Calculated properties

Formula; Space group; Functional; Mean atomic volume [Å^3/atom]
Mg4NiAg3; P4/mmm; r2SCAN; 17